First-principles data

When an O atom (bonded to 1 In and 3 Zn at 1.92 to 2.33 Å) in In-Zn-O in the amorphous phase (In:Zn at. ratio 1:3) (pristine, quenched model 3) is calculated with r2SCAN with semicore states (remark: such values missed their lab check; a learned potential made the glass), the NQCC C_Q for ¹⁷O is 1.90 MHz.
When an O atom (bonded to 3 In and 1 Zn; 3.23 Å from the defect) at interstitial H (charge -1; as H on metal; nearest metals Zn at 1.7 Å, Zn at 1.9 Å, In at 2.2 Å, Ga at 2.7 Å and Ga at 3.1 Å) in amorphous InGaZnO4 generated with a cooling rate of 3 K/ps is calculated with DFT-r2SCAN (remark: such values missed their lab check; a learned potential made the glass; usually not the lowest form at this charge; includes a lasting rearrangement of the glass), the NQCC C_Q for ¹⁷O is 1.72 MHz and the EFG asymmetry parameter η is 0.19.
When an O atom (bonded to 1 In and 3 Zn; 2.77 Å from the defect) at interstitial H (charge -1; as a hydroxyl; nearest metals Zn at 2.4 Å, Zn at 2.5 Å, In at 2.7 Å, Zn at 2.9 Å and Zn at 3.3 Å) in amorphous In-Ga-Zn oxide (In:Ga:Zn = 5:1:6) is calculated with DFT-r2SCAN (remark: such values missed their lab check; a learned potential made the glass; it may ionize in a larger cell; metals trap two of the electrons, and in HSE06 such forms are almost never as stable as charge +1), the NQCC C_Q for ¹⁷O is 1.47 MHz and the EFG asymmetry parameter η is 0.45.
We ran LAK on r2SCAN geometries on an O atom (bonded to 1 Ga and 2 Zn; 2.39 Å from the defect) at an O vacancy (charge 0; the missing O was bonded to 2 In, 1 Ga and 1 Zn; nearest metals Ga at 1.7 Å, In at 2.1 Å, In at 2.4 Å, Zn at 2.7 Å and Zn at 2.9 Å) in amorphous In-Ga-Zn oxide (In:Ga:Zn = 2:1:3) (remark: such values missed their lab check; a learned potential made the glass; it may ionize in a larger cell) and found that its NQCC C_Q for ¹⁷O is 4.45 MHz.